First-principles data

Task: estimate the r2SCAN meta-GGA result for CoGa2Al6 (space group #189).
Answer: heat of formation -0.1 eV atom⁻¹

Task: estimate the r²SCAN+D3(BJ) result for Ga2As2Se3Te3 (space group P2/m).
Answer: avg. NN distance at the As site (6 neighbors) 2.753 Å

Q: What does r2SCAN meta-GGA give for Na2HCl (space group #123)?
A: The theoretical electronic band gap is 4.0 eV.

Q: What does TASK give for TiPd2 (space group #139) (+3% axial strain along [100] at fixed cross-section)?
A: The electronic density of states near the Fermi level (within about 0.2 eV) is 0.578 states/eV per atom and the mean carrier speed at the Fermi energy is 3.641 10⁵ m/s.

Task: estimate the rMS-RPBEl result for Ca3Al2P4 (space group #15).
Answer: theoretical minimum direct band gap 1.594 eV

Task: estimate the DFT (PBEsol) result for Ga2SiGeO6 (space group #157) (at 6 GPa).
Answer: direction-averaged hole mass mh (harmonic mean) 0.941 m₀

Task: estimate the optB88-vdW result for PdIn5 (space group #123) (uniaxial strain ε = -0.75% along [110]).
Answer: electronic density of states near the Fermi level (within about 0.2 eV) 0.382 states/eV per atom

Task: estimate the r2SCAN meta-GGA result for K2SnAs2 (space group Ibam).
Answer: density ρ 3.390 g/cm3, avg. NN distance rNN 2.933 Å, lattice parameter a 7.253 Å, lattice parameter b 13.52 Å, unit cell dimension c 6.926 Å and avg. NN distance at the Sn site (4 neighbors) 2.638 Å

Q: What does GFN1-xTB (tight binding) give for In4NP2As (space group I-42m)?
A: The cell volume per atom is 24 Å³ per atom.

Q: What does r2SCAN meta-GGA give for Sc8Fe3RuPd4 (space group #139) (at 9 GPa)?
A: The electronic density of states near the Fermi level (within about 0.4 eV) is 0.290 states/eV per atom.

Task: estimate the MACE-MPA-0 (machine-learned potential) result for CoAgNi4Al8 (space group #10) (remark: without LO-TO splitting).
Answer: highest phonon wavenumber at q = 0 (without LO–TO splitting) 360 1/cm

Q: What does DFT (PBEsol) give for Mn4FeRu3Ni4Sn4 (space group #215)?
A: The heat of formation is -0.1 eV atom⁻¹.

Task: estimate the PET-OMat-S (machine-learned potential) result for CdLa5S8 (space group I-4).
Answer: elastic stiffness constant C44 23.91 GPa, Hill-averaged Poisson ratio 0.319, longitudinal sound speed in the polycrystalline material 4.231 km/s, polycrystalline shear wave velocity 2.179 km/s and Debye temperature from elastic constants 252.0 K

Task: estimate the HSE06+D3(BJ) result for C18H10Se2 (space group #14).
Answer: cell volume per atom 11 Å³ per atom

Q: What does PET-OMat-S (machine-learned potential) give for ScPb2NbO6 (space group #123) (remark: without LO-TO splitting)?
A: The highest phonon wavenumber at q = 0 (without LO–TO splitting) is 715 1/cm.

Q: What does r2SCAN meta-GGA give for CsTaCl3 (space group #194)?
A: The avg. NN distance at the Ta site (6 neighbors) is 2.582 Å.

Task: estimate the MACE-MPA-0 (machine-learned potential) result for PbTe3 (space group #129).
Answer: minimum optical phonon frequency ω_min at the Γ point (imaginary modes negative) 20.75 1/cm

Task: estimate the r2SCAN meta-GGA result for PtPdNi3 (space group #44).
Answer: net spin moment 0.6 μ_B/atom

Q: What does PBEsol+D3 give for CO2 (space group #136)?
A: The theoretical minimum direct band gap is 7.223 eV.

Task: estimate the PET-MAD-S 1.6 (machine-learned potential) result for LiAg2PSe4 (space group #82).
Answer: minimum optical phonon frequency ω_min at the Γ point (imaginary modes negative) 21.06 1/cm

Q: What does HSE06 hybrid DFT give for Sr3Al3Si2SbO14 (space group #150) ((0001) biaxial strain, ε = -1.5%)?
A: The theoretical minimum direct band gap is 6.166 eV, the strain energy is 3.697 meV atom⁻¹ and the half-trace of the in-plane stress tensor (compression negative) is -2.909 GPa.

Q: What does r2SCAN meta-GGA give for Zr4ZnCdS (space group #2)?
A: The cell volume per atom is 21 Å³ per atom.

Q: What does HSE06+BSE give for rhombohedral Lu6MoO12 (space group #148) (remark: doubtful)?
A: The binding energy of the lowest Q = 0 exciton is 0.919 eV, the lowest bright exciton energy is 3.123 eV and the refractive index n at 589 nm with electron-hole interaction is 2.189.

Task: estimate the r2SCAN meta-GGA result for Ba2Ni2Pd2Sb3 (space group #119) (fixed Ba2Pt2Pd2Sb3 cell).
Answer: elastic stiffness constant C33 92.56 GPa, elastic stiffness constant C44 28.83 GPa, Hill-averaged Poisson ratio 0.290, longitudinal sound speed in the polycrystalline material 3.655 km/s, polycrystalline shear wave velocity 1.986 km/s and Debye temperature from elastic constants 223.8 K